{"compound": "rhombohedral niobium indium carbide", "space_group": "R-3m", "method": "r²SCAN", "energy of formation [eV per atom]": -0.5}
{"compound": "rhombohedral Cr4Te5Se3", "space_group": "R3", "method": "LDA", "remark": "doubtful: it includes the strain energy of another functional's geometry", "energy of formation [eV per atom]": 0.0}
{"compound": "LaPtAlSi2", "space_group": "I4mm", "method": "r²SCAN", "energy of formation [eV per atom]": -0.9}
{"compound": "trigonal Sn7Ge9", "space_group": "P3m1", "method": "PBEsol", "energy of formation [eV per atom]": 0.1}
{"compound": "tetragonal Au2In", "space_group": "I4/mmm", "method": "r²SCAN", "energy of formation [eV per atom]": -0.2}
{"compound": "orthorhombic magnesium hydride", "space_group": "Pnma", "method": "r²SCAN", "energy of formation [eV per atom]": -0.2, "experiment": "MgH2 (rutile, P42/mnm): formation enthalpy -75.3 kJ/mol"}
{"compound": "tetragonal TiIrRhIn", "space_group": "I-4m2", "method": "r²SCAN", "energy of formation [eV per atom]": -0.7}
{"compound": "Ta3Pb", "space_group": "P4/mmm", "method": "PBEsol", "energy of formation [eV per atom]": 0.2}